Simulation summary

r2SCAN+rVV10//rev-vdW-DF2 predicts that the reaction HI* → H* + I* on Mo(110) precovered with 10.7 O per nm² (1.12 nm² cell) (remark: the same calculation in rev-vdW-DF2 missed its lab check on clean surfaces' barriers; the layer has a lower arrangement that the search missed; the saddle is mainly another motion than the bond's breaking; the clean surface's value is doubtful) has an E_TS(covered) − E_TS(clean), both relative to the gas phase of 0.37 eV.

RPBE//rev-vdW-DF2 gives the reaction Ru(PhEt)(chd)* → Ru(cyclo[CH2CHCHCHCHCH])(PhEt)* + H* on Ru(0001) precovered with 3.8 NH per nm² (1.59 nm² cell, PhEt: ethylbenzene, chd: 1,3-cyclohexadiene) an E_TS(covered) − E_TS(clean), both relative to the gas phase of 0.81 eV.

rev-vdW-DF2 gives the reaction Cu(dmap)2* → Cu(CH3N(CH3)CH2CH(CH2)O)(dmap)* + H* on Al-terminated θ-CuAl2(001) precovered with 5.5 CH3 per nm² (1.83 nm² cell, dmap: 1-dimethylamino-2-propoxide) (remark: this method missed its lab check on clean surfaces' barriers; the surface itself rearranges; the layer rearranges into a higher form than its reference, and a lower one may exist; it binds differently on the clean surface) an E_TS(covered) − E_TS(clean), both relative to the gas phase of 1.02 eV.

RPBE//rev-vdW-DF2 predicts that H transfer from adsorbed HCHO to the surface, leaving adsorbed HCO, on Ir(111) already bearing 1.9 MeCp ligands per square nanometer (surface cell area 1.61 nm²) (remark: the saddle is mainly another motion than the bond's breaking; the clean surface's cell may differ in width; the clean surface's value is doubtful) has an E_TS(covered) − E_TS(clean), both relative to the gas phase of 0.16 eV.

rev-vdW-DF2 gives the reaction AlH(CH3)2* → AlH(CH3)* + CH3* on Al/Ni-terminated NiAl(110) precovered with 8.5 CO per nm² (surface cell area 0.94 nm²) (remark: this method missed its lab check on clean surfaces' barriers; it binds differently on the clean surface) an E_TS(covered) − E_TS(clean), both relative to the gas phase of 1.04 eV.

RPBE//rev-vdW-DF2 gives the reaction Rh(C2H4)2(Cp)* → Rh(cyclo[CCHCHCHCH])(C2H4)2* + H* on Rh(111) precovered with 1.3 (Cp) per nm² (surface cell area 1.57 nm²) an E_TS(covered) − E_TS(clean), both relative to the gas phase of 0.31 eV.

rev-vdW-DF2 predicts that the reaction Si2H6* → 2 SiH3* on Si-terminated NiSi2(111) precovered with 3.3 acac per nm² (1.54 nm² cell, acac: acetylacetonate) (remark: this method missed its lab check on clean surfaces' barriers; the clean surface's cell may differ in width) has an E_TS(covered) − E_TS(clean), both relative to the gas phase of 0.55 eV.

r2SCAN+rVV10//rev-vdW-DF2 predicts that the surface reaction Co(CO)3(NO)(ad) → Co(CO)3(ad) + NO(ad) on Si-terminated CoSi2(111) after deposition of 16.1 Si atoms/nm² (surface cell area 1.12 nm²) (remark: the same calculation in rev-vdW-DF2 missed its lab check on clean surfaces' barriers; the clean surface's value is doubtful; it binds differently on the clean surface) has an E_TS(covered) − E_TS(clean), both relative to the gas phase of 0.05 eV.

rev-vdW-DF2 predicts that TiI4* → TiI3* + I* on Si-terminated C54-TiSi2(111) with 17.6 Ti/nm² preadsorbed (surface cell area 1.36 nm²) (remark: this method missed its lab check on clean surfaces' barriers; the clean surface's value is doubtful) has an E_TS(covered) − E_TS(clean), both relative to the gas phase of -4.81 eV.

RPBE//rev-vdW-DF2 gives Co(CH2CHCH2)(ad) → Co(CH2CHCH)(ad) + H(ad) on Co/Si-terminated CoSi(100) precovered with 15.4 × 10¹⁴ Si atoms/cm² (surface cell area 1.17 nm²) (remark: the surface itself rearranges; the barrier may be too low, as DFT didn't follow the whole path) an E_TS(covered) − E_TS(clean), both relative to the gas phase of -0.45 eV.

optB88-vdW//rev-vdW-DF2 gives SiCl4(ad) → SiCl3(ad) + Cl(ad) on Ni/Si-terminated NiSi(111) precovered with 2.6 × 10¹⁴ Si atoms/cm² (surface cell area 1.16 nm²) (remark: the same calculation in rev-vdW-DF2 missed its lab check on clean surfaces' barriers; it binds differently on the clean surface) an E_TS(covered) − E_TS(clean), both relative to the gas phase of 0.08 eV.

RPBE//rev-vdW-DF2 predicts that the reaction OH* → H* + O* on Si-terminated tetragonal MoSi2(112) precovered with 7.3 O per nm² (1.24 nm² cell) (remark: the layer has a lower arrangement that the search missed; the surface itself rearranges; counts from the reactant's rearranged layer; may include a further rebuilding of the surface) has an E_TS(covered) − E_TS(clean), both relative to the gas phase of -1.41 eV.